Simulation summary

Zr3Sn3N8 (Imm2) | PBE | electron band mass 0.22 m₀